DFT results

## Ca3TeSe2 in P-3m1, at 600 K
r²SCAN+rVV10 results
lattice heat conductivity: 3.5 W/(m K)
monoisotopic lattice thermal conductivity: 3.5 W/(m K)
phonon thermal conductivity κph in grains of size 100 nm: 2.6 W/(m K)
thermal diffusivity of the lattice: 2.3 mm²/s
volumetric heat capacity at constant volume: 1.48 MJ/(m³ K)
heat-capacity-weighted anharmonic linewidth (% of frequency): 2.6

## PbCN2 in Pnma, conduction electrons
HSE06 + spin-orbit coupling results
Seebeck coefficient at 300 K and a carrier concentration of 1e+18 cm⁻³: -490 μV/K
Seebeck coefficient at 300 K and a carrier concentration of 1e+19 cm⁻³: -294 μV/K
Seebeck coefficient at 300 K and a carrier concentration of 1e+20 cm⁻³: -120 μV/K
Seebeck coefficient at 300 K and a carrier concentration of 1e+21 cm⁻³: -26 μV/K

## BaCrO4 in Pnma, holes
r²SCAN + spin-orbit coupling results
remark: The holes are so heavy that they may hop rather than move in bands, which the calculation assumes
largest ratio of power factor to scattering time at 300 K: 11 ×10¹⁰ W/(m K² s)
largest ratio of power factor to scattering time at 600 K: 16 ×10¹⁰ W/(m K² s)
largest ratio of power factor to scattering time at 900 K: 17 ×10¹⁰ W/(m K² s)

## GeSe2 in Ibam, conduction electrons
HSE06 + spin-orbit coupling results
Seebeck coefficient at 600 K and a carrier concentration of 1e+18 cm⁻³: -486 μV/K
Seebeck coefficient at 600 K and a carrier concentration of 1e+19 cm⁻³: -290 μV/K
Seebeck coefficient at 600 K and a carrier concentration of 1e+20 cm⁻³: -120 μV/K

## Sr4SiP4 in P42/nmc, at 600 K
r²SCAN+rVV10 results
cutoff frequency for 50% of the phonon heat transport in 100 nm grains: 50 1/cm
cutoff frequency for 90% of the phonon heat transport in 100 nm grains: 114 1/cm

## Sr3CaO4 in Cmmm
DFT (r2SCAN) results
strongest infrared line wavenumber: 198 1/cm
intensity of the strongest infrared line: 1175 km/mol
total intensity of the IR-active modes: 5183 km/mol
highest infrared-active longitudinal optical mode frequency: 496 1/cm

## olivine-type NaTmGeO4
DFT (r2SCAN) results
mean atomic volume: 13.4 Å3/atom

## PdCrSbO6 in P42nm, at 300 K
r²SCAN+U results
100 × F_cubic/F_harmonic at classical thermal displacements: 13
percentage contribution of four-phonon processes to the scattering of heat-carrying phonons: 12
off-diagonal contribution to lattice thermal conductivity in percent: 1

## CdBe2Se3 in Fdd2, p-type conduction
HSE06 + spin-orbit coupling results
largest ratio of power factor to scattering time at 300 K: 6.4 ×10¹⁰ W/(m K² s)
largest ratio of power factor to scattering time at 600 K: 17 ×10¹⁰ W/(m K² s)
largest ratio of power factor to scattering time at 900 K: 26 ×10¹⁰ W/(m K² s)

## rutile MnF2
r²SCAN+U and HSE06 results
strongest infrared line wavenumber: 358 1/cm
intensity of the strongest infrared line: 340 km/mol
total intensity of the IR-active modes: 755 km/mol
highest infrared-active longitudinal optical mode frequency: 495 1/cm

## Li8TaNb7O24 in R3, electrons
HSE06 + spin-orbit coupling results
Seebeck coefficient at 600 K and a carrier concentration of 1e+18 cm⁻³: -806 μV/K
Seebeck coefficient at 600 K and a carrier concentration of 1e+19 cm⁻³: -608 μV/K
Seebeck coefficient at 600 K and a carrier concentration of 1e+20 cm⁻³: -410 μV/K
Seebeck coefficient at 600 K and a carrier concentration of 1e+21 cm⁻³: -218 μV/K

## CaAl2SiO6 in Cc, at 600 K
DFT (r2SCAN) results
cutoff frequency for 50% of the phonon heat transport in 100 nm grains: 107 1/cm
cutoff frequency for 90% of the phonon heat transport in 100 nm grains: 385 1/cm

## BaPtIrO6 in P312
DFT (r2SCAN) results
per-axis rms displacement of Ba atoms from equilibrium at 0 K: 0.039 Å
per-axis rms displacement of Pt atoms from equilibrium at 0 K: 0.028 Å
per-axis rms displacement of Ir atoms from equilibrium at 0 K: 0.028 Å
per-axis rms displacement of O atoms from equilibrium at 0 K: 0.057 Å

## BaLaMgNbO6 in F-43m
DFT (r2SCAN) results
remark: has imaginary modes; without LO-TO splitting
highest Γ-point phonon frequency: 806 1/cm

## Ti6CN2 in P42/mnm
DFT (r2SCAN) results
remark: without LO-TO splitting
highest Γ-point phonon frequency: 688 1/cm

## SrZrGe2O7 in C2, at 600 K
DFT (r2SCAN) results
100 × F_cubic/F_harmonic at classical thermal displacements: 21
percentage contribution of four-phonon processes to the scattering of heat-carrying phonons: 27
off-diagonal contribution to lattice thermal conductivity in percent: 39